Crystal; Space group; Case; experiment; Method; Remark; Result
cuprite-type Ag₂O(111) slab; -; slab thickness = 5.4 Å; bulk Ag2O (Pn-3m): band gap = 1.2 eV (300 K); hybrid DFT (HSE06); -; theoretical Eg 1.59 eV
InAlNSb(112̄0) slab; #156; slab thickness = 5.8 Å; -; DFT-PBE; doubtful: it includes the strain energy of another functional's geometry; surface energy σ 0.35 J/m²
MnFe(110) slab; #123; slab thickness = 6.9 Å; -; MACE-MPA-0 (machine-learned potential); -; surface energy σ 2.81 J/m²
NaMgBO₃; #15; neutral V_Na defect, cell size N_atoms = 36; -; DFT (r2SCAN); doubtful: the moment doesn't fit the electron count, so bands are partly filled on this k-mesh; "net spin magnetic moment per cell 0.779 μ_B; largest local spin magnetic moment μ_spin 0.072 μ_B"
SnGe9; Cm; neutral Ge vacancy (site 2 of 9), 30-atom cell; -; DFT (LDA); -; mean density of states in a window of roughly ±0.4 eV centred on EF 0.217 states/eV per atom
NaLiSeS; #156; -; -; SCAN; doubtful: it includes the strain energy of another functional's geometry; E_form -1.00 eV atom⁻¹
SnSiO₄; #4; neutral V_O defect (site 2 of 4), cell size N_atoms = 24; -; HSE06@PBE; -; "theoretical maximum gap around the Fermi energy 4.257 eV; theoretical HOMO-LUMO gap 4.257 eV"
In₂GaSb₃(112̄0) slab; #156; slab thickness = 4.5 Å; -; DFT-PBE; -; electron affinity χ 3.53 eV
GeSiN₂O(001) slab; #4; slab thickness = 14.4 Å; -; DFT-PBEsol; -; E_vac − E_VBM 6.53 eV
MoSeTe; #186; -; -; DFT (LDA); -; "C13 14.84 GPa; C33 54.96 GPa; C44 20.79 GPa; ν_VRH 0.209"
2H-MoS₂; -; As_S defect, doped at 1 in 16, biaxially strained by +3.6% in the (0001) plane; -; PET-OMat-S+D3(BJ) (machine-learned potential); -; substitution energy 1.58 eV
Al₃GaAs₄; #215; -; -; DFT-PBE; -; "crystallographic density Dx 3.961 g/cm3; average distance from each atom to its closest neighbor 2.483 angstrom; length of lattice vector a 5.737 angstrom; mean interatomic distance between aluminum and its 4 nearest neighbouring atoms 2.481 angstrom; mean interatomic distance between gallium and its 4 nearest neighbouring atoms 2.493 angstrom"
AlPO₄(100) slab; #82; slab thickness = 7.6 Å; -; DFT-PBE; -; E_vac − E_VBM 8.38 eV
GeSi2N4; Cc; V substituting for Si (site 1 of 2), 1 in 8; -; PET-OMat-S (machine-learned potential); -; substitution energy 1.50 eV
In₄Te₂SeS; #8; freestanding sheet, 2 monolayers; -; PBE+D3(BJ); doubtful; E_vac − E_VBM 4.99 eV
BiSb(112̄0) slab; #160; slab thickness = 11.1 Å; -; PET-OMAD-S (machine-learned potential); -; surface energy σ 0.56 J/m²
Hg2Mg3Zn3S4Se4; P1; -; -; DFT-PBE; -; cell volume per atom 24.6 Å³/atom
211 MAX phase Zr₂AlC; -; -; -; DFT-PBEsol; -; mean density of states in a window of roughly ±0.4 eV centred on EF 0.427 states/eV per atom
TiVMnCo; #99; -; -; DFT-PBE; -; "mean density of states in a window of roughly ±0.2 eV centred on EF 0.822 states/eV per atom; average electron speed at the Fermi level 2.359 10⁵ m/s; electron spin polarization in an energy window around EF 53.74 %; largest local spin magnetic moment μ_spin 0.801 μ_B"
Ag₂AlGaTe₄; #82; -; -; SCAN; -; harmonic average of the effective mass of holes over crystal directions 0.214 mₑ
Sc₂InGaSi₄O₁₄; #5; -; -; DFT-PBEsol; -; "mean interatomic distance between indium and its 6 nearest neighbouring atoms 2.153 angstrom; mean interatomic distance between gallium and its 6 nearest neighbouring atoms 2.027 angstrom"
InSe(001) slab; #58; slab thickness = 6.2 Å; -; PBEsol+D3(BJ); doubtful: it includes the strain energy of another functional's geometry; surface energy σ 0.82 J/m²
GaN; #166; -; -; DFT-PBEsol; -; "length of lattice vector a 3.147 angstrom; lattice constant c 16.60 angstrom"
Mg₂SnO₄(010) slab; #55; slab thickness = 4.9 Å; -; PET-OMat-S (machine-learned potential); -; surface energy σ 0.95 J/m²
Hf₃NbN₄; #221; neutral V_N defect (next to 4 Hf and 2 Nb), 32-atom cell, μi = μi(pure element); -; DFT-PBE; -; formation enthalpy 2.18 eV
GaAlO₃; #9; neutral Gaᵢ defect, cell size N_atoms = 30; -; DFT (r2SCAN); -; max. displacement of host atoms 0.165 angstrom
rutile VO₂; #136; -; -; PBE+U; -; "mean density of states in a window of roughly ±0.2 eV centred on EF 0.588 states/eV per atom; electron spin polarization in an energy window around EF 100 %; largest local spin magnetic moment μ_spin 1.176 μ_B"
YNi4B; P6/mmm; Sc substituting for Y (18-fold site), 25% Sc; -; PW91; -; mean density of states in a window of roughly ±0.4 eV centred on EF 0.545 states/eV per atom
VCoSi; Pnma; (100) surface, 11.8 Å film; -; RPBE; -; mean density of states in a window of roughly ±0.2 eV centred on EF 0.711 states/eV per atom
SnGe₃Si₂N₈; #6; neutral N_Ge defect (site 2 of 3), 28-atom cell, μi = μi(pure element); -; MACE-MPA-0 (machine-learned potential); -; formation enthalpy 7.33 eV
Pt₆NiIrSi₈; #8; -; -; DFT (r2SCAN); -; theoretical Eg 0.00 eV
HfZrS4; P2/m; neutral S interstitial, 24-atom cell, from the pure elements; -; PET-OMAD-S (machine-learned potential); doubtful: it includes the strain energy of another functional's geometry; formation enthalpy 0.95 eV